Computed values

r2SCAN+U+rVV10 gives Ag₂MoCl₆ (P1̄) an avg. Bader charge (Ag) of 0.65 e, an avg. Bader charge (Mo) of 1.98 e and an avg. Bader charge (Cl) of -0.55 e.

r²SCAN predicts that cubic Laves phase ThMg₂ has a compression modulus of 51 GPa.

r²SCAN predicts that Sc₃PdAuIn₃ (P6̄) has a 5s-projected electron count per In site in the occupied bands of 1.2, an occupied In 5s band center relative to the Fermi level of -5.82 eV, a 5p-projected electron count per In site in the occupied bands of 2.4 and an occupied In 5p band center relative to the Fermi level of -2.72 eV.

r²SCAN gives AgPd₂F₆ (P4₂/mnm) a ΔEf of -1.38 eV/atom.

r²SCAN gives ZrFeIrGa (F4̄3m) a 4d-projected electron count per Zr site in the occupied bands of 3.2, an occupied Zr 4d band center relative to the Fermi level of -2.89 eV, a 3d-projected electron count per Fe site in the occupied bands of 6.8, an occupied Fe 3d band center relative to the Fermi level of -2.29 eV, a 5d-projected electron count per Ir site in the occupied bands of 8.0 and an occupied Ir 5d band center relative to the Fermi level of -3.17 eV.

r2SCAN+rVV10 predicts that In₂SnSe₄ (C2/m) has a Re(ε) at 633 nm of 13 and an ε2 at 633 nm of 5.5.

r²SCAN gives Ba₂RhZn₆ (P3̄m1) a Re(ε) at 633 nm of -5.4 and an ε2 at 633 nm of 13.

r²SCAN predicts that YNiGa (P6̄2m) has a minimum Ni–Ga interatomic distance of 2.53 Å and a minimum Y–Ni interatomic distance of 2.82 Å.

r²SCAN predicts that ScMg₃In₄ (I4/mmm) has a minimum Mg–In interatomic distance of 3.10 Å and a minimum Sc–In interatomic distance of 3.13 Å.

r2SCAN+U gives Na4Ni7(PO4)6 (Cm) an elastic constant C11 of 181 GPa, an elastic constant C12 of 58.3 GPa, an elastic constant C13 of 37.6 GPa, an elastic constant C22 of 163 GPa, an elastic constant C23 of 44.5 GPa and an elastic constant C33 of 183 GPa.

r²SCAN predicts that CaLa₅In₄ (P4/mmm) has an intraband plasma frequency of 2.14 eV, a r.m.s. Fermi speed of 2.65 ×10⁵ m/s, a ρλ of 33.1 ×10⁻¹⁶ Ω m², a lowest plasma frequency ωp of 0.96 eV, a maximum plasma frequency of 2.53 eV and a product of bulk resistivity and mean free path (ρ0λ) along the optimal axis of 24.0 ×10⁻¹⁶ Ω m².

HSE06 gives RbU₃O₉ (Cmmm) a computed minimum vertical gap between the valence and conduction bands of 2.81 eV.

r²SCAN predicts that Sr₂Ir₂Al (C2/c) has a partial DOS of Sr 4d states at EF per eV and Sr atom of 0.21, a partial DOS of Ir 5d states at EF per eV and Ir atom of 0.40 and a partial DOS of Al 3p states at EF per eV and Al atom of 0.38.

r²SCAN predicts that VSn₄ (Im3̄m) has a Fermi-level DOS including spin-orbit effects of 0.38 per eV per atom.

r2SCAN+rVV10 predicts that Y₄Sb₂PTe (P2/m) has an electronic density of states at the Fermi level N(EF) of 0.24 per eV per atom.

r2SCAN+rVV10 predicts that In₃Te (P4/mmm) has a compression modulus of 35 GPa.